Calculated properties

According to r2SCAN, for one domain at 0 K, SrCa2PN (Cc) has an absolute c-axis piezoelectric strain coefficient d33 of 22.1 pC/N.

According to r2SCAN, for one domain at 0 K, RbZn2Cl5 (P31m) has an absolute c-axis piezoelectric strain coefficient d33 of 23.0 pC/N.

According to r2SCAN, for one domain at 0 K, KI2O5F (Pc) has an absolute c-axis piezoelectric strain coefficient d33 of 22.3 pC/N.

At the r2SCAN, for one domain at 0 K level, CaYAlO4 (I4mm) shows an absolute c-axis piezoelectric strain coefficient d33 of 5.0 pC/N.

According to r2SCAN, for one domain at 0 K, BaCa2PN (Cc) has an absolute c-axis piezoelectric strain coefficient d33 of 24.3 pC/N.

According to r2SCAN, for one domain at 0 K, Na3PO4 (Pmn21) has an absolute c-axis piezoelectric strain coefficient d33 of 12.8 pC/N.

According to PBEsol, for one domain at 0 K, CeZr2O6 (Pca21) has an absolute c-axis piezoelectric strain coefficient d33 of 0.2 pC/N.

According to r2SCAN+rVV10, for one domain at 0 K, Ba3CaOCl6 (P63mc) has an absolute c-axis piezoelectric strain coefficient d33 of 10.9 pC/N.